In4Al4NAs7 in R3m was studied in r2SCAN, where its cell volume per atom equals 23.8 Å^3/atom.
InB₃As₄ in R3m (under an applied pressure of 10 GPa) was studied in GFN1-xTB (tight binding), where its cell volume per atom equals 14.2 Å^3/atom.
Within PBEsol, ZrCuSi₂ in P4/nmm is found to have a cell volume per atom of 15.1 Å^3/atom.
ZnPtNi2N in P4/mmm was studied in PBEsol, where its cell volume per atom equals 11.2 Å^3/atom.
Within HSE06, Ga₂Al₃As₅ in Cm is found to have a cell volume per atom of 22.9 Å^3/atom.
CuAgGa₂Se₄ in I-4 was studied in HSE06, where its cell volume per atom equals 23.6 Å^3/atom.
Within r2SCAN+rVV10+SOC, Ag₂SrGeCl₆ in R3 is found to have a cell volume per atom of 25.9 Å^3/atom.
Within vdW-DF3-opt2, HfZrW₂V₄Ge₄ in I4mm is found to have a cell volume per atom of 15.3 Å^3/atom.